formula	space group	functional	Curie temperature [K]
MnTi4Sb2	I4/mcm	DFT-r2SCAN	494